First-principles data

one-shot HSE06 on r²SCAN+rVV10 orbitals and geometries predicts that a free-standing (-111) slab of monoclinic (P21/c) Hf0.5Zr0.5O2 with 6 cation layers (Hf and Zr in alternate planes, with 2 H2O taken up on each face, doped with 2 N for O and 1 O vacancy per 44 Å² cell, dopants in the middle layers) (remark: not checked against measurements) has an energy of solution of nitrogen from NH3, releasing H2O of 2.987 eV per N.

one-shot HSE06 on r²SCAN+rVV10 orbitals and geometries predicts that a vacuum-separated HfO2 (111) slab containing 6 cation planes and constructed from the non-centrosymmetric orthorhombic structure (space group Pca2_1) (polar axis c, with 1 × (OH⁻ added on the positive face and H⁺ added on the negative face), doped with 2 N for O and 1 O vacancy per 45 Å² cell, dopants in the outermost cation layer at the polarization's positive face) (remark: not checked against measurements; includes a lasting rearrangement of the host) has an energy of solution of nitrogen from NH3, releasing H2O of 1.878 eV per N.